[PBEsol on HSE06 geometries] 4H-silicon carbide (P6_3mc), defect pair of antisite C on the Si sublattice and vanadium substituting for Si, 4H polytype, charge 0, spin 1/2, on the quasi-cubic site of Si and the quasi-cubic site of Si, about C1 symmetry, nucleus: Si with 4 C at 1.86 to 1.89 Å, 3.13 Å from the atom with the most spin (remark: rough, as it's sensitive to the k-mesh; the isotropic part lacks core polarization): isotropic ²⁹Si hyperfine coupling a = -32.1 MHz, axial ²⁹Si hyperfine coupling b (A∥ = a + 2b) = -1.27 MHz